Simulation summary

At the r²SCAN level, an O atom (bonded to 4 Ga; 3.54 Å from the defect) at an O vacancy holding one H (charge -1; as H on metal; the missing O was bonded to 2 Ga and 1 Zn; nearest metals Ga at 1.4 Å, Ga at 1.8 Å, Zn at 2.8 Å, Ga at 3.2 Å and Ga at 3.3 Å) in amorphous gallium-zinc oxide (5:1 Ga:Zn) (remark: such values missed their lab check; a learned potential made the glass; metals trap two of the electrons) shows a ¹⁷O QCC (C_Q) of -2.08 MHz and a η (EFG) of 0.11.